Calculated properties

r2SCANh run on CsKSe4Tl2 (space group I422), ordering with I422 symmetry, 33% of pairs unlike (remark: doubtful: it includes the strain energy of another functional's geometry) finished: configurational energy relative to the ordered I422 structure containing 100% unlike pairs = -5.004 meV atom⁻¹